Simulation summary

* α-cristobalite SiO2(101) surface with a single-silanol density of 4.9 nm⁻², reaction O-Ru(C5H5)* + H2O + H2O → O-Ru(OH)* + CpH + H2O (co-reactant's ligand exchange; following O-H* + RuCp2 → O-Ru(C5H5)* + CpH; the grafted Ru is bonded to one O and one OH of the surface), in-plane supercell area 1.63 nm²: r2SCAN+rVV10 zero-point correction to the co-adsorption energy of both molecules before reaction 0.20 eV, ΔZPE of reaction (separated reactants → separated products) 0.00 eV